Computed values

## amorphous 2:1:3 indium-gallium-zinc oxide, O atom (bonded to 2 In, 1 Ga and 1 Zn; 3.99 Å from the defect) at an O vacancy holding one H (charge +1; as H on metal; the missing O was bonded to 3 In; nearest metals In at 2.1 Å, In at 2.2 Å, In at 2.6 Å, Ga at 2.7 Å and Ga at 3.2 Å)
r2SCAN results
remark: not checked against measurements; a learned potential made the glass; without the cell's charged background, about 0.2 eV higher per unit of positive charge; with the core hole its sign may differ
initial-state O 1s binding-energy shift (relative to its element's mean in the defect-free film): 0.02 eV
initial-state O 1s binding-energy shift (relative to the same atom without the defect): 0.04 eV

## amorphous In-Zn oxide (In:Zn = 1:2), O atom (bonded to 2 In and 2 Zn; 3.48 Å from the defect) at interstitial H (charge -1; as H on metal; nearest metals Zn at 1.7 Å, Zn at 2.0 Å, In at 2.0 Å, In at 2.8 Å and Zn at 3.3 Å)
r2SCAN results
remark: not checked against measurements; a learned potential made the glass; it may ionize in a larger cell; usually not the lowest form at this charge; without the cell's charged background, about 0.2 eV higher per unit of positive charge; with the core hole its sign may differ
initial-state O 1s binding-energy shift (relative to its element's mean in the defect-free film): -0.09 eV
initial-state O 1s binding-energy shift (relative to the same atom without the defect): -0.13 eV

## amorphous 10:1:1 indium-gallium-zinc oxide, O atom (neighbours In at 2.13 Å (which has 6 O), In at 2.16 Å (6 O), In at 2.28 Å (6 O), In at 2.30 Å (6 O)), defect-free, melt-quenched sample 6
r2SCAN results
remark: not checked against measurements; a learned potential made the glass
initial-state O 1s binding-energy shift (relative to its element's mean in the defect-free film): -0.21 eV

## In-Ga-O in the amorphous phase (In:Ga at. ratio 1:2), O atom (bonded to 1 In and 2 Ga; 2.85 Å from the defect) at an O vacancy (charge 0; the missing O was bonded to 2 In and 1 Ga; nearest metals In at 1.6 Å, Ga at 1.8 Å, In at 2.7 Å, Ga at 3.0 Å and Ga at 3.3 Å)
r2SCAN results
remark: not checked against measurements; a learned potential made the glass; with the core hole its sign may differ
initial-state O 1s binding-energy shift (relative to its element's mean in the defect-free film): 0.03 eV
initial-state O 1s binding-energy shift (relative to the same atom without the defect): -0.30 eV

## amorphous In-Ga-Zn oxide (In:Ga:Zn = 1:1:2), O atom (bonded to 1 In and 3 Zn; 3.07 Å from the defect) at an O vacancy holding one H (charge -1; as H on metal; the missing O was bonded to 2 In and 2 Zn; nearest metals Zn at 1.9 Å, In at 2.1 Å, Zn at 2.7 Å, In at 3.0 Å and Ga at 3.2 Å)
r2SCAN results
remark: not checked against measurements; a learned potential made the glass; metals trap two of the electrons, and in HSE06 such forms are almost never as stable as charge +1; without the cell's charged background, about 0.2 eV higher per unit of positive charge; with the core hole its sign may differ
initial-state O 1s binding-energy shift (relative to its element's mean in the defect-free film): 0.15 eV
initial-state O 1s binding-energy shift (relative to the same atom without the defect): -0.01 eV

## Ga-Zn-O in the amorphous phase (Ga:Zn at. ratio 1:2), O atom (bonded to 3 Ga; 2.31 Å from the defect) at an O vacancy (charge 0; the missing O was bonded to 2 Ga and 1 Zn; nearest metals Zn at 1.5 Å, Ga at 1.9 Å, Ga at 2.4 Å, Ga at 2.9 Å and Zn at 3.2 Å)
r2SCAN results
remark: not checked against measurements; a learned potential made the glass; includes a lasting rearrangement of the glass; with the core hole its sign may differ
initial-state O 1s binding-energy shift (relative to its element's mean in the defect-free film): 0.78 eV
initial-state O 1s binding-energy shift (relative to the same atom without the defect): 0.69 eV

## a-Ga2O3, O atom (bonded to 3 Ga; 3.24 Å from the defect) at an O vacancy (charge 0; the missing O was bonded to 3 Ga; nearest metals Ga at 1.4 Å, Ga at 1.5 Å, Ga at 2.8 Å, Ga at 3.2 Å and Ga at 3.3 Å)
r2SCAN results
remark: not checked against measurements; a learned potential made the glass; with the core hole its sign may differ
initial-state O 1s binding-energy shift (relative to its element's mean in the defect-free film): 0.38 eV
initial-state O 1s binding-energy shift (relative to the same atom without the defect): 0.19 eV

## amorphous In-Zn oxide (In:Zn = 1:1), O atom (bonded to 2 In and 2 Zn; 3.96 Å from the defect) at interstitial H (charge +1; as a hydroxyl; nearest metals Zn at 2.3 Å, Zn at 2.3 Å, Zn at 2.6 Å, Zn at 2.9 Å and In at 3.0 Å)
r2SCAN results
remark: not checked against measurements; a learned potential made the glass; without the cell's charged background, about 0.2 eV higher per unit of positive charge; with the core hole its sign may differ
initial-state O 1s binding-energy shift (relative to its element's mean in the defect-free film): 0.06 eV
initial-state O 1s binding-energy shift (relative to the same atom without the defect): 0.01 eV

## In-Ga-O in the amorphous phase (In:Ga at. ratio 3:1), O atom (bonded to 3 In; 2.81 Å from the defect) at interstitial H (charge -1; as H on metal; nearest metals In at 1.8 Å, In at 2.1 Å, In at 2.8 Å, In at 2.9 Å and In at 3.5 Å)
r2SCAN results
remark: not checked against measurements; a learned potential made the glass; usually not the lowest form at this charge; without the cell's charged background, about 0.2 eV higher per unit of positive charge; with the core hole its sign may differ
initial-state O 1s binding-energy shift (relative to its element's mean in the defect-free film): 0.22 eV
initial-state O 1s binding-energy shift (relative to the same atom without the defect): 0.09 eV

## In-Ga-O in the amorphous phase (In:Ga at. ratio 1:5), O atom (bonded to 3 Ga; 3.39 Å from the defect) at an O vacancy holding one H (charge +1; as H on metal; the missing O was bonded to 1 In and 2 Ga; nearest metals Ga at 1.7 Å, In at 2.2 Å, Ga at 2.8 Å, Ga at 3.0 Å and Ga at 3.3 Å)
r2SCAN results
remark: not checked against measurements; a learned potential made the glass; includes a lasting rearrangement of the glass; without the cell's charged background, about 0.2 eV higher per unit of positive charge; with the core hole its sign may differ
initial-state O 1s binding-energy shift (relative to its element's mean in the defect-free film): 0.51 eV
initial-state O 1s binding-energy shift (relative to the same atom without the defect): 0.27 eV

## amorphous 2:3:1 indium-gallium-zinc oxide, O atom (bonded to 1 In and 2 Ga; to 2 In and 2 Ga without the defect; 2.95 Å from the defect) at an O vacancy (charge +2; the missing O was bonded to 1 In and 2 Ga; nearest metals Ga at 1.9 Å, In at 2.0 Å, Ga at 2.2 Å, In at 2.9 Å and Ga at 3.6 Å)
r2SCAN results
remark: not checked against measurements; a learned potential made the glass; includes a lasting rearrangement of the glass; without the cell's charged background, about 0.2 eV higher per unit of positive charge; with the core hole its sign may differ
initial-state O 1s binding-energy shift (relative to its element's mean in the defect-free film): 0.38 eV
initial-state O 1s binding-energy shift (relative to the same atom without the defect): 0.30 eV

## amorphous In-Ga-Zn oxide (In:Ga:Zn = 3:1:2), O atom (bonded to 2 In and 2 Ga; 3.72 Å from the defect) at an O vacancy holding two H (charge +2; as one H on metal and a hydroxyl; the missing O was bonded to 4 In; nearest metals In at 2.1 Å, In at 2.3 Å, In at 2.3 Å, In at 2.6 Å and Ga at 3.5 Å)
r2SCAN results
remark: not checked against measurements; a learned potential made the glass; without the cell's charged background, about 0.2 eV higher per unit of positive charge; with the core hole its sign may differ
initial-state O 1s binding-energy shift (relative to its element's mean in the defect-free film): 0.64 eV
initial-state O 1s binding-energy shift (relative to the same atom without the defect): 0.15 eV